Simulation summary

According to DFT-PBEsol, CsZnBiF6 [P312] (-0.5% biaxial strain in the (10-10) plane) has a computed band gap of 4.48 eV. According to mBJ, K2CdPbO4 [P2/m] has a mean electron mass of 0.55 electron masses. At the DFT-PBEsol level, AlCr2Fe [#47] (under biaxial strain of -2.4% in the (001) plane) shows a longest distance from Al to its first shell of neighbours of 2.825 Å and a strain normal to the (001) plane of 1.365 %. According to DFT-r2SCAN, ordered In0.75Al0.25Sb [#6] has a lattice constant a of 7.500 Å, a lattice constant b of 4.551 Å, a lattice constant c of 7.887 Å, a density of 5.296 g/cm³, a mean distance to the nearest neighbour of 2.756 Å and a β of the conventional cell of 90.02 °.